Ba3Bi2TeO9 (P-3c1, no. 165) (at the r2SCAN geometry) was studied in HSE, where its theoretical electronic band gap equals 3.12 eV.